Relaxed structures from a DFT study of N on As's site next to Sn on Ga's site in GaAs (F-43m)

They can include metastable forms, forms that only their symmetry keeps from distorting, and reference structures, such as a clean host or a free molecule. Many lattices were held, and may come from another functional. Learned potentials proposed many of the starting structures, and made any amorphous part.

A supercell with the defect (31 As, 31 Ga, 1 N and 1 Sn atoms, charge -1), relaxed in r2SCAN:
64
Lattice="0 0 -11.3358 11.3362 0 0 0 -11.3362 0" pbc="T T T"
Ga 8.518 -8.518 -11.325
As 1.414 -4.148 -10.036
As 4.147 -1.413 -10.036
As 7.06 -9.916 -9.919
As 4.244 -7.072 -9.941
As 9.915 -7.059 -9.919
As 7.072 -4.243 -9.942
As 1.417 -9.789 -9.83
As 9.788 -1.417 -9.829
Ga 2.809 -5.614 -8.574
Ga 5.614 -2.808 -8.575
Ga 2.831 -11.303 -8.524
Ga 5.645 -8.491 -8.504
Ga 8.491 -5.643 -8.504
Ga 11.303 -2.831 -8.525
Ga 8.436 -11.31 -8.439
Ga 11.311 -8.435 -8.439
As 4.271 -9.942 -7.07
As 9.904 -9.903 -7.058
As 7.095 -7.094 -7.092
As 1.434 -7.044 -7.066
As 4.261 -4.26 -7.131
As 9.941 -4.269 -7.07
As 1.411 -1.411 -7.114
As 7.044 -1.432 -7.067
Ga 5.676 -5.677 -5.686
Ga 2.848 -2.848 -5.721
Ga 11.334 0.001 -5.662
Ga 2.832 -8.546 -5.65
Ga 8.494 -8.493 -5.63
Ga 0.015 -5.671 -5.632
Ga 8.544 -2.832 -5.65
Ga 5.671 -0.015 -5.631
As 4.274 -7.123 -4.262
As 1.464 -4.257 -4.272
As 7.121 -4.274 -4.262
As 4.256 -1.463 -4.272
As 1.448 -10.013 -4.191
As 7.101 -9.946 -4.22
As 9.945 -7.099 -4.22
As 10.013 -1.449 -4.191
Ga 2.864 -5.69 -2.862
Ga 5.689 -2.864 -2.863
Ga 0.011 -8.556 -2.816
Ga 5.637 -8.564 -2.813
Ga 8.563 -5.636 -2.813
Ga 0.336 -2.714 -2.756
Ga 2.714 -0.335 -2.756
Ga 8.557 -0.012 -2.815
N 1.692 -1.691 -1.785
As 4.145 -10.019 -1.44
As 9.962 -9.962 -1.362
As 1.419 -7.084 -1.432
As 7.094 -7.095 -1.425
As 4.255 -4.255 -1.446
As 10.019 -4.145 -1.44
As 7.083 -1.419 -1.432
Ga 2.678 -2.678 -0.352
Sn 0.349 -0.35 -0.074
Ga 5.646 -11.331 -0.017
Ga 2.829 -8.501 -0.002
Ga 5.669 -5.669 -0.014
Ga 11.331 -5.646 -0.017
Ga 8.5 -2.829 -0.003

A supercell with the defect (31 As, 31 Ga, 1 N and 1 Sn atoms, charge -1), relaxed in HSE06:
64
Lattice="0 0 -11.3358 11.3362 0 0 0 -11.3362 0" pbc="T T T"
Ga 8.515 -8.515 -11.325
As 1.415 -4.14 -10.043
As 4.14 -1.415 -10.043
As 7.056 -9.914 -9.919
As 4.241 -7.074 -9.941
As 9.913 -7.057 -9.919
As 7.073 -4.242 -9.941
As 1.411 -9.787 -9.823
As 9.786 -1.411 -9.821
Ga 2.806 -5.613 -8.578
Ga 5.612 -2.806 -8.578
Ga 2.83 -11.306 -8.526
Ga 5.644 -8.491 -8.502
Ga 8.49 -5.644 -8.502
Ga 11.306 -2.829 -8.527
Ga 8.429 -11.306 -8.435
Ga 11.307 -8.43 -8.436
As 4.268 -9.942 -7.072
As 9.902 -9.902 -7.055
As 7.094 -7.094 -7.089
As 1.434 -7.043 -7.064
As 4.26 -4.26 -7.134
As 9.942 -4.267 -7.073
As 1.411 -1.411 -7.113
As 7.043 -1.434 -7.064
Ga 11.335 -11.335 -5.662
Ga 5.674 -5.675 -5.687
Ga 2.85 -2.849 -5.719
Ga 2.831 -8.549 -5.649
Ga 8.493 -8.493 -5.626
Ga 0.011 -5.672 -5.633
Ga 8.549 -2.83 -5.649
Ga 5.673 -0.01 -5.632
As 4.274 -7.123 -4.264
As 1.464 -4.263 -4.275
As 7.122 -4.274 -4.264
As 4.263 -1.464 -4.275
As 1.448 -10.015 -4.188
As 7.102 -9.945 -4.215
As 9.944 -7.1 -4.216
As 10.016 -1.449 -4.187
Ga 2.867 -5.691 -2.862
Ga 5.69 -2.867 -2.862
Ga 0.011 -8.558 -2.81
Ga 5.634 -8.563 -2.81
Ga 8.562 -5.633 -2.81
Ga 0.348 -2.711 -2.76
Ga 2.711 -0.347 -2.76
Ga 8.559 -0.011 -2.81
N 1.73 -1.728 -1.829
As 4.14 -10.023 -1.442
As 9.962 -9.961 -1.352
As 1.419 -7.083 -1.431
As 7.093 -7.093 -1.423
As 4.257 -4.257 -1.444
As 10.023 -4.14 -1.442
As 7.083 -1.419 -1.431
Ga 2.672 -2.672 -0.371
Sn 0.338 -0.339 -0.052
Ga 5.644 -11.332 -0.017
Ga 2.826 -8.506 -0.002
Ga 5.668 -5.668 -0.012
Ga 11.331 -5.644 -0.016
Ga 8.505 -2.826 -0.001

A supercell with the defect (31 As, 31 Ga, 1 N and 1 Sn atoms, charge -1), relaxed in PBEsol:
64
Lattice="0 0 -11.3358 11.3362 0 0 0 -11.3362 0" pbc="T T T"
Ga 8.521 -8.521 -11.334
As 1.419 -4.153 -10.033
As 4.153 -1.419 -10.033
As 7.067 -9.92 -9.925
As 1.425 -9.802 -9.853
As 4.242 -7.074 -9.94
As 9.919 -7.067 -9.925
As 7.072 -4.243 -9.94
As 9.801 -1.425 -9.852
Ga 2.812 -5.619 -8.569
Ga 5.619 -2.812 -8.57
Ga 2.838 -11.307 -8.527
Ga 5.649 -8.497 -8.507
Ga 8.497 -5.649 -8.507
Ga 11.308 -2.837 -8.527
Ga 8.448 -11.313 -8.445
Ga 11.314 -8.449 -8.446
As 4.274 -9.946 -7.072
As 9.909 -9.909 -7.059
As 7.096 -7.096 -7.095
As 1.43 -7.044 -7.072
As 4.259 -4.259 -7.127
As 9.946 -4.274 -7.073
As 1.409 -1.409 -7.12
As 7.044 -1.43 -7.072
Ga 2.835 -8.544 -5.658
Ga 5.677 -5.676 -5.687
Ga 2.843 -2.843 -5.721
Ga 8.544 -2.835 -5.658
Ga 0.003 -0.003 -5.658
Ga 8.496 -8.496 -5.633
Ga 0.018 -5.669 -5.622
Ga 5.67 -0.018 -5.621
As 4.273 -7.12 -4.265
As 7.12 -4.273 -4.264
As 1.456 -4.236 -4.26
As 4.235 -1.457 -4.26
As 1.455 -10.01 -4.194
As 7.099 -9.942 -4.221
As 9.942 -7.098 -4.221
As 10.01 -1.455 -4.193
Ga 2.862 -5.684 -2.867
Ga 5.684 -2.862 -2.867
Ga 0.014 -8.554 -2.824
Ga 5.637 -8.562 -2.814
Ga 8.561 -5.637 -2.813
Ga 8.555 -0.014 -2.824
Ga 0.322 -2.704 -2.729
Ga 2.704 -0.321 -2.73
N 1.624 -1.623 -1.7
As 4.148 -10.017 -1.442
As 9.973 -9.972 -1.372
As 1.421 -7.082 -1.438
As 7.089 -7.091 -1.43
As 4.246 -4.246 -1.444
As 10.017 -4.148 -1.442
As 7.082 -1.421 -1.438
Ga 2.678 -2.678 -0.327
Sn 0.363 -0.364 -0.092
Ga 5.65 -11.335 -0.019
Ga 2.838 -8.497 -0.011
Ga 5.668 -5.669 -0.007
Ga 11.335 -5.65 -0.019
Ga 8.497 -2.838 -0.01

A supercell with the defect (31 As, 31 Ga, 1 N and 1 Sn atoms, charge -1), relaxed in RPBE:
64
Lattice="0 0 -11.3358 11.3362 0 0 0 -11.3362 0" pbc="T T T"
As 1.414 -4.149 -10.034
As 4.148 -1.415 -10.035
As 7.06 -9.913 -9.929
As 4.239 -7.071 -9.941
As 9.912 -7.06 -9.928
As 7.071 -4.24 -9.941
As 1.414 -9.785 -9.846
As 9.783 -1.414 -9.844
Ga 2.803 -5.614 -8.575
Ga 5.614 -2.804 -8.576
Ga 2.834 -11.295 -8.531
Ga 5.644 -8.491 -8.508
Ga 8.491 -5.643 -8.507
Ga 11.295 -2.833 -8.531
Ga 8.432 -11.303 -8.44
Ga 11.303 -8.433 -8.441
As 4.279 -9.946 -7.069
As 9.902 -9.902 -7.057
As 7.095 -7.095 -7.095
As 1.433 -7.042 -7.067
As 4.259 -4.259 -7.134
As 9.946 -4.279 -7.069
As 1.405 -1.404 -7.128
As 7.041 -1.433 -7.068
Ga 2.835 -8.543 -5.66
Ga 5.674 -5.674 -5.691
Ga 2.84 -2.84 -5.733
Ga 8.543 -2.835 -5.66
Ga 0 0.001 -5.665
Ga 8.491 -8.491 -5.626
Ga 0.014 -5.678 -5.616
Ga 5.678 -0.014 -5.616
As 4.276 -7.12 -4.265
As 7.12 -4.276 -4.265
As 1.459 -4.241 -4.269
As 4.241 -1.459 -4.269
As 1.453 -10.005 -4.199
As 7.107 -9.943 -4.207
As 9.942 -7.107 -4.207
As 10.006 -1.453 -4.199
Ga 2.863 -5.684 -2.868
Ga 5.684 -2.863 -2.869
Ga 0.01 -8.571 -2.808
Ga 5.636 -8.56 -2.809
Ga 8.56 -5.636 -2.808
Ga 0.313 -2.705 -2.754
Ga 2.705 -0.312 -2.754
Ga 8.572 -0.009 -2.808
N 1.632 -1.631 -1.732
As 4.141 -10.017 -1.447
As 1.418 -7.08 -1.441
As 7.103 -7.103 -1.424
As 4.251 -4.251 -1.442
As 10.017 -4.141 -1.447
As 7.081 -1.418 -1.443
As 10.017 -10.017 -1.331
Ga 2.678 -2.678 -0.328
Ga 5.648 -11.332 -0.024
Ga 2.833 -8.495 -0.012
Ga 8.541 -8.541 -0.002
Ga 5.675 -5.675 -0.009
Ga 11.332 -5.647 -0.022
Ga 8.495 -2.833 -0.012
Sn 0.414 -0.416 -0.045
